At the PBE0-D3(BJ) level, the gas-phase reaction TeMe(NMe2) → TeMe + NMe2 shows a length of the Te-N bond to the dissociating ligand before dissociation of 2.018 Å, an overall Wiberg-Mayer bond order between the leaving ligand and the rest of the complex of 0.91, an inverse compliance constant of the breaking bond of 246 N/m, a total Bader charge of the departing ligand in the reactant complex of -0.43 e and an unrelaxed electronic dissociation energy of 200 kJ/mol.